tetragonal InSe (indium monoselenide) in I4/mcm was studied in DFT (PBE), where its volume equals 29.0 A^3/atom.